DFT results

When oxygen interstitial defect in a-In-Zn-O, In/Zn = 1/5 (at a site where it rests at charge 0 as a peroxide ion, with O bonded to In at 2.19 Å, Zn at 2.32 Å, and O bonded to Zn at 1.99 Å, Zn at 2.02 Å, In at 2.34 Å) is calculated with DD-PBE0 (remark: a learned potential made the glass; not checked against measurements, and a related check on crystals missed; a single hole may be bound too weakly; one site in one model), the (-/2-) level's depth below the conduction band minimum is 1.40 eV and the (-/2-) level relative to the valence band maximum is 1.35 eV.

When vacant O site in amorphous In–Ga–Zn oxide (In:Ga:Zn = 3:2:1) (174-atom sample no. 1) is calculated with HSE06 (remark: a learned potential made the glass; not checked against measurements; the RPA puts such levels lower in energy), the +2/0 transition level depth below the conduction band edge, from the global-minimum site of each charge state is -0.14 eV.

We ran HISS on the fluorine-on-oxygen substitutional defect in InGaZnO₄ (amorphous, low density, 5.53 g/cm³) (at an O site originally bonded to Zn at 2.07 Å, In at 2.09 Å, In at 2.15 Å, Zn at 2.17 Å) (remark: a learned potential made the glass; not checked against measurements; one site in one model; includes a lasting rearrangement of the glass) and found that its (+/-) level's depth below the conduction band minimum is -0.34 eV.

We ran HSE06 on V_O in amorphous In-Ga-O (In:Ga = 2:1 at. ratio) (180-atom sample no. 1) (remark: a learned potential made the glass; not checked against measurements; the RPA puts such levels lower in energy) and found that its +2/0 transition level depth below the conduction band edge, from the global-minimum site of each charge state is -0.51 eV.

When vacant O site in amorphous In–Ga–Zn oxide (In:Ga:Zn = 4:2:3) (168-atom sample no. 1) is calculated with HSE06 (remark: a learned potential made the glass; not checked against measurements; the RPA puts such levels lower in energy; corrected for the glass's own relaxation), the +2/0 transition level depth below the conduction band edge, from the global-minimum site of each charge state is -0.40 eV.

When vacant O site in amorphous In–Ga–Zn oxide (In:Ga:Zn = 1:3:2) (168-atom sample no. 1) is calculated with DD-PBE0 (remark: a learned potential made the glass; not checked against measurements; corrected for the glass's own relaxation), the +2/0 transition level depth below the conduction band edge, from the global-minimum site of each charge state is 0.32 eV.

We ran HSE06 on Ti adatom on a freestanding h-BN monolayer (remark: the electrons may not be bound; the conduction band edge is a weakly bound state; such values missed their lab check) and found that its (0/-) level's depth below the conduction band minimum is -0.23 eV.

When V_O in amorphous In-Ga-O (In:Ga = 3:1 at. ratio) (180-atom sample no. 7) is calculated with r2SCAN (remark: a learned potential made the glass; not checked against measurements; the RPA puts such levels lower in energy), the +2/0 transition level depth below the conduction band edge, from the global-minimum site of each charge state is -0.85 eV.

When interstitial O in amorphous In-Ga-Zn oxide (In:Ga:Zn = 3:1:1) (mean over sites) is calculated with DD-PBE0 (remark: a learned potential made the glass; not checked against measurements, and a related check on crystals missed), the (0/2-) level's depth below the conduction band minimum is 0.95 eV and the (0/2-) level relative to the valence band maximum is 2.05 eV.

When the O-site N dopant in amorphous InGaZnO (In/Ga/Zn = 1/4/1) (at an O site originally bonded to Ga at 1.80 Å, Ga at 1.81 Å, Ga at 2.03 Å) is calculated with HSE06 (remark: a learned potential made the glass; not checked against measurements, and a related check on crystals missed; the RPA puts such levels lower in energy; one site in one model; includes a lasting rearrangement of the glass), the (+/-) level's depth below the conduction band minimum is 0.62 eV.

When self-trapped holes (peroxide, charge state +2) in amorphous In-Zn-O (In:Zn = 1:3) (on atoms within a few Å of an O site at the top of the valence band, originally bonded to Zn at 1.93 Å, Zn at 1.96 Å, Zn at 1.97 Å, Zn at 2.01 Å) is calculated with r2SCAN (remark: a learned potential made the glass; not checked against measurements, and a related check on crystals missed; one site in one model; the holes would rather be in the valence band), the (2+/0) level's depth below the conduction band minimum is 1.23 eV and the (2+/0) level relative to the valence band maximum is -0.36 eV.

We ran HSE06 (relaxed in HSE06) on the O-site N dopant in amorphous InGaZnO (In/Ga/Zn = 2/1/3) (at an O site originally bonded to In at 2.05 Å, Zn at 2.16 Å, In at 2.28 Å, In at 2.29 Å) (remark: a learned potential made the glass; not checked against measurements, and a related check on crystals missed; the RPA puts such levels lower in energy; one site in one model) and found that its (+/-) level's depth below the conduction band minimum is 0.52 eV.

We ran HSE06 on N on O's site in amorphous Ga-Zn oxide (Ga:Zn = 1:2) (at an O site originally bonded to Ga at 1.86 Å, Ga at 1.87 Å, Zn at 2.00 Å) (remark: a learned potential made the glass; not checked against measurements, and a related check on crystals missed; a single hole may be bound too weakly; one site in one model) and found that its (+/0) level's depth below the conduction band minimum is 1.13 eV, its (0/-) level's depth below the conduction band minimum is 1.26 eV, its (+/0) level relative to the valence band maximum is 1.66 eV and its (0/-) level relative to the valence band maximum is 1.54 eV.

When N-doped amorphous Ga-Zn-O (one N_O, Ga:Zn = 1:1) (at an O site originally bonded to Ga at 1.88 Å, Ga at 1.88 Å, Ga at 1.97 Å) is calculated with DD-PBE0 (remark: a learned potential made the glass; not checked against measurements, and a related check on crystals missed; one site in one model), the (+/-) level's depth below the conduction band minimum is 2.09 eV and the (+/-) level relative to the valence band maximum is 2.35 eV.

When a hole-induced peroxide defect (self-trapped holes, net charge +2) in amorphous In-Ga-Zn oxide of atomic ratio In:Ga:Zn = 2:1:1 (on atoms within a few Å of an O site at the top of the valence band, originally bonded to Zn at 1.90 Å, Ga at 1.97 Å, In at 2.05 Å) is calculated with r2SCAN (remark: a learned potential made the glass; not checked against measurements, and a related check on crystals missed; one site in one model), the (2+/0) level's depth below the conduction band minimum is 1.32 eV and the (2+/0) level relative to the valence band maximum is 0.00 eV.

We ran HISS on the O-site N dopant in amorphous InGaZnO (In/Ga/Zn = 5/1/3) (at an O site originally bonded to Ga at 1.92 Å, Zn at 2.14 Å, In at 2.26 Å, In at 2.28 Å) (remark: a learned potential made the glass; not checked against measurements, and a related check on crystals missed; one site in one model) and found that its (+/-) level's depth below the conduction band minimum is 0.87 eV and its (+/-) level relative to the valence band maximum is 2.18 eV.

When the O-site F dopant in amorphous InGaZnO (In/Ga/Zn = 1/1/4) (at an O site originally bonded to Ga at 1.82 Å, Zn at 1.89 Å, Zn at 1.92 Å) is calculated with r2SCAN (remark: a learned potential made the glass; not checked against measurements; one site in one model; in a larger cell the conduction band may take its electrons), the (+/-) level's depth below the conduction band minimum is -1.32 eV.

When interstitial O₂ in a-Ga₂O₃ (at a site beside a void where it rests at charge 0 as a triplet O2 molecule, with O bonded to no metal, and O bonded to no metal) is calculated with HSE06 (remark: a learned potential made the glass; not checked against measurements, and a related check on crystals missed; one site in one model), the (0/2-) level's depth below the conduction band minimum is 1.26 eV, the (0/-) level's depth below the conduction band minimum is 1.45 eV and the (-/2-) level's depth below the conduction band minimum is 1.08 eV.

We ran HSE06 on O_i in a-In-Ga-Zn-O (In:Ga:Zn = 2:3:1) (at a site where it rests at charge 0 as a peroxide ion, with O bonded to Ga at 1.97 Å, In at 2.33 Å, In at 2.58 Å, and O bonded to In at 2.29 Å, In at 2.43 Å) (remark: a learned potential made the glass; not checked against measurements, and a related check on crystals missed; the RPA puts such levels lower in energy; one site in one model) and found that its (0/2-) level's depth below the conduction band minimum is 1.26 eV.

We ran DD-PBE0 on (O₂)_i in amorphous In–Ga–Zn–O (In:Ga:Zn = 4:1:1) (at a site beside a void where it rests at charge 0 as a triplet O2 molecule, with O bonded to In at 2.49 Å, and O bonded to no metal) (remark: a learned potential made the glass; not checked against measurements, and a related check on crystals missed; one site in one model; includes a lasting rearrangement of the glass) and found that its (0/-) level's depth below the conduction band minimum is 0.97 eV and its (-/2-) level's depth below the conduction band minimum is 0.93 eV.

We ran HSE06 on interstitial O in amorphous In-Zn oxide (In:Zn = 1:1) (at a site where it rests at charge 0 as a peroxide ion, with O bonded to Zn at 2.16 Å, In at 2.18 Å, In at 2.30 Å, and O bonded to Zn at 2.16 Å, In at 2.16 Å, In at 2.39 Å) (remark: a learned potential made the glass; not checked against measurements, and a related check on crystals missed; a single hole may be bound too weakly; one site in one model; a lower form of another sort isn't counted) and found that its (0/-) level's depth below the conduction band minimum is 0.10 eV, its (-/2-) level's depth below the conduction band minimum is 1.28 eV, its (0/-) level relative to the valence band maximum is 1.97 eV and its (-/2-) level relative to the valence band maximum is 0.79 eV.

When F-doped amorphous Ga-Zn-O (one F_O, Ga:Zn = 1:5) (at an O site originally bonded to Ga at 1.80 Å, Ga at 1.82 Å, Zn at 1.96 Å) is calculated with HSE06 (remark: a learned potential made the glass; not checked against measurements; one site in one model; the ion has left its site, so it's more like an interstitial near a neutral vacancy; a lower form of another sort isn't counted), the (+/-) level's depth below the conduction band minimum is -0.07 eV.

When N-doped amorphous In-Ga-O (one N_O, In:Ga = 1:1) (at an O site originally bonded to Ga at 1.82 Å, Ga at 2.01 Å, In at 2.16 Å, In at 2.20 Å) is calculated with r2SCAN (remark: a learned potential made the glass; not checked against measurements, and a related check on crystals missed; the RPA puts such levels lower in energy; one site in one model; includes a lasting rearrangement of the glass), the (+/-) level's depth below the conduction band minimum is 0.00 eV.

When the O-site N dopant in a-In₂O₃ (mean over 4 sites with 3 In around the replaced O) is calculated with HSE06 (remark: a learned potential made the glass; not checked against measurements, and a related check on crystals missed; the RPA puts such levels lower in energy), the (+/-) level's depth below the conduction band minimum is 0.21 eV.